{"formula": "ordered W0.5Mo0.5S2", "sg": "P-6m2, no. 187", "case": "-3% biaxial strain parallel to (0001)", "xc": "PBE+D3(BJ)", "strain-induced change in total energy [meV/atom]": 31.08, "average in-plane stress (σ_xx + σ_yy)/2 (tensile > 0) [GPa]": -9.833}
{"formula": "willemite-II trisilicon tetranitride", "case": "+2.25% shear deformation between [001] and [110]", "xc": "non-SCC DFTB (tight binding)", "strain-induced change in total energy [meV/atom]": 2.805, "τ_shear [GPa]": 4.202}
{"formula": "chalcopyrite cadmium germanium diphosphide", "sg": "I-42d, no. 122", "case": "under uniaxial strain of -0.75% in the [100] direction", "xc": "PET-MAD-S 1.6+D3(BJ) (machine-learned potential)", "strain-induced change in total energy [meV/atom]": 0.270, "axial stress under uniaxial loading (tensile positive) [GPa]": -0.491}
{"formula": "ZrNbMoN3", "sg": "P21/m", "case": "+1% uniaxial strain along [001]", "xc": "MACE-MPA-0 (machine-learned potential)", "remark": "doubtful: it relaxed to a cell whose proportions differ from the given one's by over 8%", "strain-induced change in total energy [meV/atom]": 1.059, "axial stress under uniaxial loading (tensile positive) [GPa]": 3.045}
{"formula": "w-boron nitride", "case": "-2.25% equibiaxial strain in (0001), other strain components zero", "xc": "DFT (PBE)", "strain-induced change in total energy [meV/atom]": 22.29, "average in-plane stress (σ_xx + σ_yy)/2 (tensile > 0) [GPa]": -26.46}
{"formula": "ZrHf5N6", "sg": "C2/m, no. 12", "case": "-3% equibiaxial strain in (001), other strain components zero", "xc": "PET-OMAD-S (machine-learned potential)", "strain-induced change in total energy [meV/atom]": 39.20, "average in-plane stress (σ_xx + σ_yy)/2 (tensile > 0) [GPa]": -19.40}
{"formula": "Ti3SrCa2O9", "sg": "Amm2, no. 38", "case": "-4.5% uniaxial deformation along [100], cell otherwise fixed", "xc": "rigid-ion Morse (force field)", "remark": "doubtful", "strain-induced change in total energy [meV/atom]": 23.92, "axial stress under uniaxial loading (tensile positive) [GPa]": -15.85}
{"formula": "lanthanum yttriate", "sg": "P-3m1, no. 164", "case": "-3% biaxial strain parallel to (0001)", "xc": "PET-OMat-S (machine-learned potential)", "strain-induced change in total energy [meV/atom]": 21.99, "average in-plane stress (σ_xx + σ_yy)/2 (tensile > 0) [GPa]": -7.840}
{"formula": "α-gallium(III) phosphate", "sg": "P3_121, no. 152", "case": "-2.4% biaxial strain parallel to (0001)", "xc": "DFT (PBE)", "strain-induced change in total energy [meV/atom]": 4.277, "average in-plane stress (σ_xx + σ_yy)/2 (tensile > 0) [GPa]": -1.804}
{"formula": "ordered AlP0.4As0.6", "sg": "I-4m2, no. 119", "case": "under uniaxial strain of -2% in the [100] direction", "xc": "MACE-MPA-0 (machine-learned potential)", "strain-induced change in total energy [meV/atom]": 3.005, "axial stress under uniaxial loading (tensile positive) [GPa]": -2.154}
{"formula": "Hf4TiC5", "sg": "Immm", "case": "+1.6% biaxial strain in the (100) plane", "xc": "MACE-MPA-0 (machine-learned potential)", "strain-induced change in total energy [meV/atom]": 11.19, "average in-plane stress (σ_xx + σ_yy)/2 (tensile > 0) [GPa]": 8.974}
{"formula": "NaCO2", "sg": "P2_1/c, no. 14", "case": "+1% uniaxial deformation along [010], cell otherwise fixed", "xc": "DFT (PBEsol)", "strain-induced change in total energy [meV/atom]": 0.205, "axial stress under uniaxial loading (tensile positive) [GPa]": 1.002}